Simulation summary

- Pb2HfTiO6 (P21/c): DFT (PBEsol) directional harmonic mean hole mass ⟨1/m<sub>h</sub>*⟩⁻¹ 0.577 mₑ
- Ba<sub>2</sub>LaTaO<sub>6</sub> (R-3), (0001) plane strained biaxially by +4.5%, remaining dimensions unchanged: DFT (r2SCAN) (remark: doubtful) directional harmonic mean hole mass ⟨1/m<sub>h</sub>*⟩⁻¹ 2.773 mₑ
- TiO<sub>2</sub> (P6<sub>3</sub>/mmc): DFT (LDA) (remark: doubtful) directional harmonic mean hole mass ⟨1/m<sub>h</sub>*⟩⁻¹ 1.346 mₑ; vs expt.: TiO2 (anatase, I41/amd): hole mass = 0.8 m_e (298 K)
- Cs2SnPbI6 (P4/m): DFT (PBEsol) directional harmonic mean hole mass ⟨1/m<sub>h</sub>*⟩⁻¹ 0.115 mₑ
- Zr<sub>3</sub>Ge<sub>3</sub>N<sub>8</sub> (R3): DFT (PBEsol) directional harmonic mean hole mass ⟨1/m<sub>h</sub>*⟩⁻¹ 1.415 mₑ
- defect chalcopyrite HgGa<sub>2</sub>Se<sub>4</sub>: PBE+U directional harmonic mean hole mass ⟨1/m<sub>h</sub>*⟩⁻¹ 0.247 mₑ
- Sr<sub>2</sub>HfSnO<sub>6</sub> (I4/m), -3% uniaxial deformation along [110], cell otherwise fixed: DFT (PBE) (remark: doubtful) directional harmonic mean hole mass ⟨1/m<sub>h</sub>*⟩⁻¹ 2.049 mₑ
- SrCaSi (Pnma), +1% biaxial strain parallel to (001): DFT (PBEsol) directional harmonic mean hole mass ⟨1/m<sub>h</sub>*⟩⁻¹ 0.455 mₑ, ΔE vs. the undeformed cell 1.086 meV/atom, average in-plane normal stress (+ tensile, − compressive) 0.622 GPa
- Al<sub>4</sub>HfTiO<sub>10</sub> (Amm2), -2.4% biaxial strain parallel to (001): DFT (PBEsol) directional harmonic mean hole mass ⟨1/m<sub>h</sub>*⟩⁻¹ 0.961 mₑ, ΔE vs. the undeformed cell 15.23 meV/atom, average in-plane normal stress (+ tensile, − compressive) -9.472 GPa
- NaLiS<sub>2</sub> (P3m1), (0001) plane strained biaxially by +1.5%, remaining dimensions unchanged: PBEsol+D3 (remark: doubtful) directional harmonic mean hole mass ⟨1/m<sub>h</sub>*⟩⁻¹ 1.290 mₑ
- BaHF (F-43m): DFT (LDA) directional harmonic mean hole mass ⟨1/m<sub>h</sub>*⟩⁻¹ 5.595 mₑ, Hill shear modulus 24.78 GPa, VRH-averaged elastic modulus E 64.06 GPa, elastic stiffness c11 79.41 GPa, elastic stiffness c12 37.49 GPa
- WMoSe<sub>4</sub>, ultrathin sheet, uniaxial ε = +0.75% along the shortest lattice translation: DFT (PBEsol) directional harmonic mean hole mass ⟨1/m<sub>h</sub>*⟩⁻¹ 0.538 mₑ, ΔE vs. the undeformed cell 0.586 meV/atom, uniaxial stress as force per unit width (positive for tension) 0.837 N/m
- SnZnSe<sub>2</sub> (P-6m2): r2SCAN+rVV10+SOC directional harmonic mean hole mass ⟨1/m<sub>h</sub>*⟩⁻¹ 0.393 mₑ
- ScAl<sub>3</sub>O<sub>6</sub> (R3), lattice parameters set to ScGa<sub>3</sub>O<sub>6</sub> values: DFT (PBE) (remark: doubtful) directional harmonic mean hole mass ⟨1/m<sub>h</sub>*⟩⁻¹ 1.858 mₑ
- SiGe<sub>5</sub>N<sub>8</sub> (Pm), -0.75% axial strain in the [001] direction: DFT (PBEsol) (remark: doubtful) directional harmonic mean hole mass ⟨1/m<sub>h</sub>*⟩⁻¹ 7.070 mₑ
- BaPbN2C2S2Cl2 (Pm), -1.6% uniaxial strain along [010]: DFT (PBEsol) (remark: doubtful) directional harmonic mean hole mass ⟨1/m<sub>h</sub>*⟩⁻¹ 0.972 mₑ